Calculated properties

We ran rev-vdW-DF2 on the reaction Cu(C2H5)* + H* → Cu* + C2H6* on Al/Cu-terminated θ-CuAl2(101) (remark: this method puts whole depositions too far uphill) and found that its reaction energy with each species adsorbed separately is -0.45 eV.

We ran LAK on r2SCAN geometries on an O atom (bonded to 2 Ga and 1 Zn; 2.86 Å from the defect) at an O vacancy (charge 0; the missing O was bonded to 2 Ga and 1 Zn; nearest metals Ga at 1.4 Å, Zn at 1.8 Å, Ga at 2.0 Å, Zn at 3.1 Å and Zn at 3.2 Å) in amorphous gallium-zinc oxide (1:1 Ga:Zn) (remark: such values missed their lab check; a learned potential made the glass) and found that its electric quadrupole coupling constant C_Q of the O-17 nucleus is 3.64 MHz.

We ran DFT (r2SCAN) on substitutional Al on an In site near the amorphous Al₂O₃/amorphous In₃GaZn₂O₈ interface (z = 6.6 Å into a-In₃GaZn₂O₈ (z = 0 at interface 1), bonding neighbors: 6 O) (remark: one site in one model; shallow levels aren't counted) and found that its stable charge state q for any EF in the a-In₃GaZn₂O₈ gap is 0.00 e.

When the gas-phase protolysis MnCp2 + CH3C(O)OH → Mn(CH3C(O)O)Cp + CpH is calculated with transition-state theory with Eckart tunneling on PW6B95-D3(BJ)//ωB97X-D3(BJ) (remark: the same calculation in ωB97M-V missed its lab check on rates; a ground state's spin is unsure), the common logarithm of the high-pressure limiting rate coefficient in cm³ molecule⁻¹ s⁻¹ at 100 °C is -15.2, the common logarithm of the high-pressure limiting rate coefficient in cm³ molecule⁻¹ s⁻¹ at 200 °C is -15.0, the common logarithm of the high-pressure limiting rate coefficient in cm³ molecule⁻¹ s⁻¹ at 300 °C is -14.9 and the common logarithm of the high-pressure limiting rate coefficient in cm³ molecule⁻¹ s⁻¹ at 400 °C is -14.8.

We ran r2SCAN + T-matrix and Boltzmann transport on the Mo_{Zn} defect in wurtzite ZnO in #186 (charge state +3, 1 unpaired electron, free-carrier scattering neglected, defect concentration 1×10²⁰ cm⁻³, directionally averaged) (remark: this method missed its lab check on dopants that give free carriers; the defect's scattering is probably a little low; leaves out scattering by the defect's spin or reorientation) and found that its lattice thermal conductivity (LTC) at T = 200 K is 29.8 W m⁻¹ K⁻¹, its lattice thermal conductivity (LTC) at T = 400 K is 17.8 W m⁻¹ K⁻¹ and its lattice thermal conductivity (LTC) at T = 600 K is 12.7 W m⁻¹ K⁻¹.

We ran ωB97M-V/SMD//B3LYP-D4 on the sixth transition state in the aqueous cleavage of the Si-N bond of Si(OSiH3)(NH2)2-NHSiH3 (a cluster model of silicon oxynitride) by H2F3⁻ (3 further explicit waters, etchant at 1 mol/L, associative path; at this point: Si-N breaks) and found that its Si–N(leaving group) Wiberg bond index is 0.07, its charge of the central Si in Knizia's intrinsic atomic orbital scheme is 1.89 e and its IAO charge q(N) of the leaving atom is -1.01 e.

We ran HISS on a Si dangling bond (backed by three C) with N in place of the Si near the interface of SiO2 on the polar faces of 4H-SiC (model 3) (in the 4H-SiC, 0.7 Å away from interface 1 with SiO₂, Si face (0001)) (remark: one site in one model; the same calculation in HSE06 missed its lab check) and found that its Et − Ev (+1/0), 4H-SiC is 1.06 eV and its Et − Ev (0/-1), 4H-SiC is 3.56 eV.

When the Al_{Si}-Mg_{Si} complex in β-Si₃N₄ (charge 0, spin 1/2, about C1 symmetry, nucleus: N with 3 Si at 1.72 to 1.73 Å, 2.74 Å from the atom with the most spin) is calculated with hybrid DFT (HSE06), the p-projected spin magnetization within the atom's PAW sphere is 0.027 electrons.

We ran r2SCAN+rVV10 on a surface O atom (bonded to 3 La, and to Hf of the adsorbate; 0.2 Å above the adsorbate-free surface's top heavy atom) beside intact adsorbed Hf(NMe2)4 on bare hexagonal La2O3(0001) (coverage 0.83 per nm²) and found that its length of the shortest oxygen–lanthanum bond is 2.44 Å, its max. O-La bond distance is 2.45 Å and its substrate–adsorbate bond distance d(O–Hf) is 2.11 Å.

When the Se_{Si}-Te_{Si} complex in diamond cubic Si in #227 (lowest-energy configuration for each charge state) is calculated with hybrid DFT (HSE06), the V_rel (q = +2, EF = VBM) is 18.2 Å³, the charge-state +2 relaxation volume, Fermi level pinned to the conduction band edge is 12.5 Å³, the linear strain dependence of the formation energy under in-plane biaxial tension on (001), defect charge +2, Fermi level pinned at the valence band edge is -140 meV/%, the strain derivative of the defect formation energy for uniaxial stress along [110] (tensile strain positive), charge state +2, EF at the VBM, minimum over defect orientations is -103 meV/% and the upper limit over orientations of the formation energy vs. tensile strain slope, uniaxial stress along [110], charge +2, Fermi energy at the valence band edge is -27 meV/%.

When interstitial H (charge 0; as H on metal; nearest metals Zn at 1.6 Å, In at 2.1 Å, Zn at 3.2 Å, In at 3.5 Å and Ga at 3.6 Å) in amorphous InGaZnO4 of low density (4.75 g/cm³) is calculated with hybrid DFT (HSE06) (remark: not checked against measurements; a learned potential made the glass; the structure isn't a minimum in HSE06), the ½[ε(q+1/q) − ε(q/q−1)], positive if this form is never stable, counting only the hydride at -1 is 2.23 eV.

When Sc on Al's site next to interstitial N in wurtzite AlN in P63mc (charge +1, spin 1, about Cs symmetry, nucleus: Al with 4 N at 1.86 to 1.94 Å, 4.41 Å from the atom with the most spin) is calculated with PBEsol on HSE06 geometries (remark: the isotropic part lacks core polarization), the isotropic ²⁷Al HFCC is 4.08 MHz and the ²⁷Al dipolar hyperfine coupling b (A∥ = a_iso + 2b) is 0.65 MHz.